First-principles data

Calculations on GeScInTe4 (R3m) with rev-vdW-DF2 yield a calculated density of 5.936 g/cc, a mean NN distance of 2.878 angstrom, a length of lattice vector a of 4.159 angstrom, a lattice parameter c of 41.61 angstrom and an average distance from the In site to its 6 nearest neighbors of 3.068 angstrom.
Calculations on KLaHfSnO6 (P4mm, no. 99) (biaxial ε_∥ = +3.6%, (001) plane) with DFT (PBEsol) yield a strain energy of 32.47 meV atom⁻¹ and a mean in-plane stress σ_∥ (positive = tensile) of 10.38 GPa.